First-principles data

Independent particles on r2SCAN's bands predicts that MgO3Zn2 (space group R3m, No. 160) (gap: name the optimally tuned hybrid with spin–orbit coupling gap 4.298 direct_gap 4.298, wavelength: 222) has an absorption onset (α = 1 μm⁻¹) of 4.30 eV and an index of refraction n(λ → ∞) at the independent-particle level of 1.76. Independent particles on r2SCAN's bands gives As3Ga4P (space group P-43m, No. 215) (gap: name G₀W₀ from r²SCAN gap 1.805 direct_gap 1.805, wavelength: 589) an absorption onset (α = 1 μm⁻¹) of 1.85 eV and an index of refraction n(λ → ∞) at the independent-particle level of 3.14. Experiment gives GaAs0.75P0.25 (alloy) a refractive index of 3.21 (polycrystal, at 2070 nm, 87 K, Se- or Te-doped, n~1e18 cm-3).